DFT results

Task: estimate the r2SCAN result for Ca5 Sn2 [Cccm, No. 66].
Answer: DOS(E_F) 0.17 per eV per atom

Task: estimate the r2SCAN result for Fe11 La1 W1 [Imm2, No. 44].
Answer: G 70.7 GPa, modulus of elasticity in tension 180 GPa, Poisson's coefficient ν 0.27, crystallographic density D_x 8.65 g/cm³, bulk modulus 131 GPa and universal anisotropy index A^U 0.09

Q: What does r2SCAN give for Ca1 Ga1 Ge1 Y1 [Amm2, No. 38]?
A: The zz component of the Ca electric-field-gradient tensor in its principal axis system is -0.94 ×10²¹ V/m², the calcium electric field gradient (EFG) asymmetry parameter is 0.78, the magnitude of the Ca quadrupole coupling constant is 0.932 MHz, the highest nuclear quadrupole resonance frequency of calcium is 0.187 MHz, the zz component of the Y electric-field-gradient tensor in its principal axis system is -1.97 ×10²¹ V/m² and the yttrium electric field gradient (EFG) asymmetry parameter is 0.24.

Task: estimate the r2SCAN result for ZrTi2CuN [P4/mmm].
Answer: L* 76, CIELAB a* (+ red, − green) 4, b* value -3 and metric chroma C*_ab 5

Q: What does r2SCAN+U give for Ba5 Ni4 O21 Y8 [I4/m, No. 87]?
A: The ⟨V_Bader⟩(Ba) is 23.0 Å³, the ⟨V_Bader⟩(Y) is 12.1 Å³, the ⟨V_Bader⟩(Ni) is 9.6 Å³ and the ⟨V_Bader⟩(O) is 13.6 Å³.

Q: What does r2SCAN give for Nb14 Pd1 W1 [Cmmm, No. 65]?
A: The spectral reflectance R(λ) at 450 nm is 56 %, the spectral reflectance R(λ) at 550 nm is 62 %, the spectral reflectance R(λ) at 633 nm is 65 % and the spectral reflectance R(λ) at 650 nm is 65 %.

Q: What does r2SCAN give for Y4CuZn [P4/mmm]?
A: The compression modulus is 55 GPa.

Task: estimate the r2SCAN result for As1 Ge1 Ti1 [P4/nmm, No. 129].
Answer: absorption cross section per unit volume of a small sphere in water from 400 to 700 nm 7.1 μm²/μm³ and absorption cross section per unit volume of a small sphere in water from 700 to 1350 nm 5.5 μm²/μm³

Task: estimate the r2SCAN result for Cu1 O12 Pu3 Tl2 [C2/m, No. 12].
Answer: volume 16.5 A^3/atom

Task: estimate the r2SCAN result for Cu4 Ga3 La2 Zn1 [P-4m2, No. 115].
Answer: volume 18.3 A^3/atom

Task: estimate the r2SCAN result for Co2 Zn1 [I4/mmm, No. 139].
Answer: shortest Co–Co distance 2.35 angstrom and nearest-neighbour bond length d(Co–Zn) 2.55 angstrom

Task: estimate the r2SCAN+U result for Cr1 O6 Sb1 Zr1 [P4_2nm, No. 102].
Answer: net magnetic moment μ 0.00 μB per atom

Task: estimate the r2SCAN+rVV10 result for C4H8MoNO3S2 [P2_1, No. 4].
Answer: distance to the convex hull 185 meV/atom, cohesive energy (E_coh) 4.49 eV per atom and crystallographic density D_x 2.13 g/cm³

Q: What does r2SCAN+rVV10 give for C26H16N6 [P-1, No. 2]?
A: The ∂E_g/∂p is -48.7 meV/GPa, the calculated derivative of the band gap with respect to ln V is 0.56 eV, the calculated volume deformation potential of the minimum direct band gap is 0.40 eV and the bulk modulus is 11.4 GPa.

Task: estimate the HSE06 result for matlockite-type lead bromofluoride.
Answer: calculated lowest direct bandgap 3.52 eV, bandgap calculated with spin–orbit coupling (SOC) 3.19 eV and calculated minimum vertical band gap in the presence of SOC 3.19 eV

Q: What does r2SCAN give for Al2 Ga1 Ni3 [P4/mmm, No. 123]?
A: The mean net atomic charge of Ni from Bader analysis is -1.35 e, the mean net atomic charge of Ga from Bader analysis is 0.28 e and the mean net atomic charge of Al from Bader analysis is 1.88 e.

Task: estimate the r2SCAN result for Ag1 Eu1 F6 Rb2 [P-1, No. 2].
Answer: volume 18.9 A^3/atom

Q: What does r2SCAN+rVV10 give for C10H14ClNO3 [P2_1, No. 4]?
A: The energy spacing of the two uppermost valence bands is 0.00 eV.

Task: estimate the r2SCAN result for Nb2 Ta2 Ti3 [C2/m, No. 12].
Answer: ħω_p (intraband, unscreened) 5.32 eV, smallest principal Drude plasma energy ħω_p 4.58 eV, first (lowest) plasmon energy 13.69 eV, plasmonic quality factor −ε_1/ε_2 at 633 nm 0.37, solar absorptivity of the opaque material 34 % and visible light transmittance of a 10 nm film 32 %

Task: estimate the r2SCAN result for Ba1 Er2 O10 Si3 [P2_1/m, No. 11].
Answer: Pugh ratio (K/G) 2.29, speed of longitudinal sound waves 5.49 km/s, shear wave velocity 2.88 km/s, average elastic wave velocity v_m 3.23 km/s, Debye temp. 405 K and minimal lattice thermal conductivity (k_min) 1.1 W/(m·K)

Task: estimate the r2SCAN result for Ag2 Pd15 Y2 [R-3m, No. 166].
Answer: real dielectric function ε_1(633 nm) -6.7 and ε_2 at 633 nm 18

Task: estimate the r2SCAN+rVV10 result for Sb1 Sn2 [I4/mmm, No. 139].
Answer: per-atom electron population of the occupied Sb(5p) states 3.2 and antimony 5p band centre (filled states only, Fermi level at zero) -3.13 eV

Q: What does HSE06 give for C3H14FGe2InN2O7 [P-1, No. 2]?
A: The calculated bandgap is 5.23 eV.

Q: What does r2SCAN+rVV10 give for O7 S1 Te2 [Pmn2_1, No. 31]?
A: The m_h* along a is 1.3 m_0, the hole effective mass along c is 3.1 m_0 and the b-axis hole effective mass is 7.5 m_0.